Computed values

r2SCAN gives LaMgAg4Zn2 (R-3m) a partial DOS of La 5d states at EF per eV and La atom of 1.52, a partial DOS of La 4f states at EF per eV and La atom of 0.12, a partial DOS of Ag 4d states at EF per eV and Ag atom of 0.044 and a partial DOS of Zn 3d states at EF per eV and Zn atom of 0.007.

r2SCAN predicts that LuNi4Cd (F-43m) (remark: metallic, and in good metals electrons carry most of the heat) has an electronic thermal conductivity from the Wiedemann–Franz law at room temperature of 64 W/m·K, a bulk-to-shear modulus ratio of 2.12, a P-wave velocity VP of 4.89 km/s, a speed of sound (transverse waves) of 2.63 km/s, a mean sound velocity vm of 2.94 km/s, a Debye temperature of 365 K and a κ_min of 0.99 W/m·K.